First-principles data

[DFT-LDA] Al₂B₄N₃P₃ in #8, -2% biaxial strain in the (001) plane: electronic DOS in a window of about ±0.4 eV centered on the Fermi energy = 0.090 states/eV per atom